First-principles data

crystal, space group, method, remark, result, measured
Ga2CrS4, P-1, r²SCAN, -, Neel temperature 46 K; mean field temperature 87 K; Curie Weiss temperature -87 K; magnon bandwidth 15 meV; fastest magnon speed 7.1 km/s; slowest magnon speed 0.48 km/s, -
strontium calcium manganese oxide SrCaMn2O6, "Cmmm, no. 65", r²SCAN, -, Neel temperature 130 K; mean field temperature 220 K; Curie Weiss temperature -335 K; magnon bandwidth 40 meV; fastest magnon speed 15 km/s; slowest magnon speed 8.5 km/s, -
RbFeS2, C2/c, r²SCAN, -, Neel temperature 276 K, Néel temperature 188 K (specific heat)
SrCa3Mn3TiO12, Amm2, r²SCAN, -, Neel temperature 110 K; mean field temperature 231 K; magnon bandwidth 48 meV; fastest magnon speed 15 km/s; slowest magnon speed 8.0 km/s, -
Y-Zr-Co compound YZr2Co2, "I4/mmm, no. 139", r²SCAN, "The state that began with all its spins parallel has lost its moments, and lies 2.8 meV per spin above this order in r2SCAN, which is far less than parallel spins do in the model. So its spins don't follow the model, and none of these values can be relied on", Neel temperature 98 K; mean field temperature 140 K; Curie Weiss temperature -92 K; fastest magnon speed 43 km/s, -
manganese tin telluride MnSn2Te3, "Pnma, no. 62", r²SCAN, -, Neel temperature 46 K, -
magnesium iron oxide Mg4FeO5, "P-1, no. 2", r²SCAN, -, Neel temperature 145 K; mean field temperature 334 K; Curie Weiss temperature 44 K; magnon bandwidth 69 meV; slowest magnon speed 0.13 km/s, -
zirconium titanium antimonide Zr3TiSb2, "Immm, no. 71", r²SCAN, -, Neel temperature 280 K; fastest magnon speed 170 km/s, -
calcium manganese oxide Ca3Mn2O7, "Cmcm, no. 63", r²SCAN, -, Neel temperature 88 K; mean field temperature 159 K; Curie Weiss temperature -211 K; magnon bandwidth 29 meV; fastest magnon speed 11 km/s; slowest magnon speed 3.6 km/s, Ca3Mn2O7 (Cmc21): Néel temperature 120 K
Lu-Mn-Al compound LuMn4Al8, "I4/mmm, no. 139", r²SCAN, "With all its spins parallel, the crystal lies 31 meV per spin above this order in r2SCAN, which is far less than in the model. So its spins don't follow the model, and none of these values can be relied on", Neel temperature 770 K; slowest magnon speed 56 km/s, -
Heusler Fe2TiSn, "Fm-3m, no. 225", r²SCAN, -, Neel temperature 256 K; mean field temperature 536 K; magnon bandwidth 535 meV, -
Sc-Cu-In compound Sc3CuIn2, "P4/mmm, no. 123", r²SCAN, -, Neel temperature 148 K; Curie Weiss temperature 250 K; fastest magnon speed 21 km/s, -
radium manganese antimonide RaMn2Sb2, "I4/mmm, no. 139", r²SCAN, -, Neel temperature 329 K; mean field temperature 747 K; magnon bandwidth 84 meV; slowest magnon speed 23 km/s, -
Ni2FeSbO6, R3, r²SCAN, -, Neel temperature 125 K; mean field temperature 194 K; Curie Weiss temperature -135 K; magnon bandwidth 52 meV; fastest magnon speed 3.8 km/s; slowest magnon speed 2.4 km/s, -
Mg-Fe-Sn compound MgFeSn4, "I4/mcm, no. 140", r²SCAN, -, Neel temperature 710 K; mean field temperature 780 K; Curie Weiss temperature -595 K; magnon bandwidth 265 meV; fastest magnon speed 170 km/s, -
Y3Co2In3, Amm2, r²SCAN, -, Neel temperature 242 K, -